{"compound": "amorphous SiO₂ with a methylated surface, used as a model of SiOCH, having 2.8 Si-CH₃ and 1.4 OH per square nanometer", "system": "reaction O-H* + Ru(C6H6)(chd) → O-Ru(C6H6)(chd·H)* (Ru(C6H6)(chd) = (benzene)(1,3-cyclohexadiene)ruthenium), surface cell area 1.45 nm², p = 10 Pa", "method": "transition-state theory on optB88-vdW//r2SCAN+rVV10", "remark": "r2SCAN+rVV10 missed its lab check on sticking probabilities; a lower path may exist; one patch of a glass that a learned potential made; the product can fall back, so it assumes a further step that takes 1 s; the slab may have a lower form", "log10 of the net rate per site in s⁻¹ at 150 °C, for this reaction in the absence of competing ones": -5.8, "log10 of the net rate per site in s⁻¹ at 250 °C, for this reaction in the absence of competing ones": -7.7, "log10 of the net rate per site in s⁻¹ at 350 °C, for this reaction in the absence of competing ones": -9.0, "log10 of the net rate per site in s⁻¹ at 450 °C, for this reaction in the absence of competing ones": -9.9}